Al(CH3)3(a) → Al(CH3)2(a) + CH3(a) on the rhodium (111) surface by rev-vdW-DF2 => Al-C distance in the transition state (breaking bond) 2.46 Å, magnitude of the transition state's imaginary frequency (rigid slab) 29 cm-1, net Bader charge on the adsorbate in the transition state 0.82 e, zero-point correction to the forward barrier -0.01 eV
the reaction Ru(EtCp)(dmpd)* + H* → Ru(dmpd)* + EtCpH* on Ru(10-15), EtCpH: 1-ethylcyclopentadiene, dmpd: 2,4-dimethylpentadienyl by optB88-vdW//rev-vdW-DF2 (remark: the same calculation in rev-vdW-DF2 missed its lab check; the path may rise further; the barrier may be far too high, as the path may not begin at the reactant's lowest pose; only an estimate, as no saddle converged) => activation barrier from the separately adsorbed reactants 1.83 eV